Simulation summary

orthorhombic CoPd$_{5}$Si$_{2}$ in Pmc2$_{1}$ / r2SCAN / largest local moment: 1.80 Bohr magnetons / magnetic polarization J: 0.00 T / modulus of the electron spin polarization P(E$_{F}$): 0.00 % / energy of the lowest non-ferromagnetic order relative to the ferromagnetic state: -13 meV per magnetic atom
orthorhombic Fe$_{8}$Ge$_{2}$Si$_{9}$ in Cmmm / r2SCAN / largest local moment: 0.11 Bohr magnetons / magnetic polarization J: 0.00 T / modulus of the electron spin polarization P(E$_{F}$): 0.00 %
cubic Mn$_{4}$ScTi$_{3}$ in Im$\bar{3}$m / r2SCAN / mass density: 5.30 g/cm3 / decomposition energy (negative if stable): 70 meV per atom / crystal binding energy relative to isolated atoms: 3.92 eV per atom / N(E$_{F}$): 1.57 per eV per atom
rhombohedral CCuFe in R$\bar{3}$m / r2SCAN (remark: the magnetic order is undecided) / largest local moment: 2.79 Bohr magnetons / magnetic polarization J: 0.88 T / modulus of the electron spin polarization P(E$_{F}$): 46 % / energy of the lowest non-ferromagnetic order relative to the ferromagnetic state: 0.0 meV per magnetic atom
Mn$_{3}$NSn antiperovskite / r2SCAN / computed band-gap energy: 0.00 eV
(100)-oriented orthorhombic O$_{6}$TcTe$_{2}$ surface in Pmmn / r2SCAN / specific surface energy: 0.23 J/m²
(20$\bar{2}$1)-oriented hexagonal Ga$_{3}$La$_{2}$Ni surface in P6/mmm, NSP calculation / r2SCAN / specific surface energy: 0.98 J/m²
orthorhombic In$_{3}$Pt in Immm / r2SCAN / E$_{f}$: -0.43 eV per atom
FeB4 in Pnnm / r2SCAN / shear modulus: 206 GPa / Young's modulus E: 498 GPa
rhombohedral In$_{7}$Si in R$\bar{3}$m / PBEsol / mass density: 6.68 g/cm3 / N(E$_{F}$): 0.39 per eV per atom
(011)-oriented orthorhombic GaSe surface in Pbca / r2SCAN+rVV10 / specific surface energy: 0.53 J/m²
orthorhombic Ca$_{2}$MgO$_{3}$ in Pmn2$_{1}$ / r2SCAN / E$_{f}$: -3.08 eV per atom
hexagonal NRb in P$\bar{6}$2m / r2SCAN / magnetization M: 0.17 μ_B/atom
TeSe2 in C2 / r2SCAN+D4 / B$_{0}$: 19 GPa
monoclinic AlAsIn$_{2}$P$_{2}$ in P2 / r2SCAN+rVV10 / decomposition energy (negative if stable): 18 meV per atom
YN in P63/mmc / r2SCAN / E$_{f}$: -1.85 eV per atom; vs measured: YN (fcc, Fm-3m): formation enthalpy = -71.5 kcal/mol, or -1.55 eV/atom (298 K)
cubic HgTe$_{4}$Ti$_{2}$ in Fd$\bar{3}$m, double counting: fixed, bands: pbesol, kelvin: 600 / PBEsol+DMFT at 600 K with a fixed double counting / smaller of the magnetic-ion shares of the valence and conduction band edge states in DMFT, taken as 0 when no gap exists or a wide band sets it: 0.00 %
cubic Al$_{3}$Cu$_{8}$SbTi$_{4}$ in Pm$\bar{3}$m / r2SCAN / shear modulus: 52 GPa / Young's modulus E: 139 GPa
orthorhombic CuHK$_{2}$Mn$_{2}$Se$_{4}$ in Aem2 / r2SCAN / mass density: 4.03 g/cm3 / decomposition energy (negative if stable): 45 meV per atom / crystal binding energy relative to isolated atoms: 3.33 eV per atom
Sm2CrNiSi4 in Pmmn / r2SCAN / B$_{0}$: 112 GPa
K2SrTe2 in P-3m1 / r2SCAN+rVV10 / mass density: 3.49 g/cm3 / decomposition energy (negative if stable): 83 meV per atom / crystal binding energy relative to isolated atoms: 3.22 eV per atom
orthorhombic Ba$_{2}$FP in Pnma / r2SCAN / average volume per atom: 30.0 A^3/atom
(0001)-oriented rhombohedral Ag$_{6}$F$_{12}$Sn surface in R$\bar{3}$ / r2SCAN / specific surface energy: 0.22 J/m²
tetragonal Na$_{2}$PbTc in P4/nmm / r2SCAN / E$_{f}$: 0.22 eV per atom